| Compound | Space group | Functional | Formation energy from the elements [eV atom⁻¹] | experiment |
|---|---|---|---|---|
| Sn₂Ta | Fddd, no. 70 | LDA | -0.08 | - |
| Y4BeBr5 | C2/m | r2SCAN | -1.49 | - |
| Si₂Te | Pmmn, no. 59 | r2SCAN | 0.07 | - |
| Nb₅Te₄ | I4/m, no. 87 | PBEsol | -0.42 | - |
| Al₂ZnHf | P4/mmm, no. 123 | r2SCAN | -0.42 | - |
| barite-type KClO₄ | - | r2SCAN | -0.71 | formation enthalpy -432.75 kJ/mol (298 K) |
| WBi₇Si₈O₂₈ | P1, no. 1 | r2SCAN | -2.23 | - |
| In₂Y₆O | Fm3̄m, no. 225 | r2SCAN | -0.99 | - |
| ZnTl₃Cl₅ | I4/mcm, no. 140 | HSEsol | -1.15 | - |
| DyCu4Be | P-6m2 | r2SCAN | -0.17 | - |
| Pt₃Sc₂Si₅ | Cmc2₁, no. 36 | r2SCAN | -0.86 | - |
| OsZnO₄ | Cmmm, no. 65 | r2SCAN | -1.25 | - |
| Cu2HgGeTeSe3 | Cm | HSE06 | -0.32 | - |
| Mo₈Y₇BaF₄₈ | R3̄, no. 148 | r2SCAN+U | -3.54 | - |
| SnZnTi₆ | Pm3̄, no. 200 | r2SCAN | -0.20 | - |
| CoW₂B₂ | Immm, no. 71 | r2SCAN | -0.42 | - |